Computed values

According to r2SCAN shifted to the HSE06 gap with spin–orbit coupling, Ba2CaPbF8 (space group I4/mmm) has an onset of direct absorption at 1 per μm of 6.32 eV, a theoretical onset above band gap of 0.52 eV, an onset of direct absorption at 10 per μm of 6.32 eV, a direct absorption at 589 nm of 0.00 per μm and an efficiency of an ideal solar cell 0.5 μm thick by direct absorption of 0.0 %.

According to r²SCAN, tetragonal Ca5Cd3 (space group P4/mmm) has a theoretical band gap of 0.0 eV.